compound  system  theory  remark  adsorption energy with surface reaction, referenced to the gas-phase molecule (exothermic negative) [eV]
XeF₂ adsorbed on Si(100)-(2×1) with one OH and one H per dimer, all OH on the same side of the row  coverage 0.85 per nm², reacted: split into Xe (unbound) and 2 × F (on Si), 2 Xe-F bonds opened  rev-vdW-DF2//r2SCAN+rVV10  not checked against measurements; other products may be lower  -6.66
Zr(NEt2)4 adsorbed on α-cristobalite SiO2(101) with 4.9 single silanols per nm²  coverage 0.61 per nm², reacted: ZrC16H42N4 (with H2 from the surface, on O)  RPBE-D3//r2SCAN+rVV10  the same calculation in r2SCAN+rVV10 missed its lab check; other products may be lower  -2.32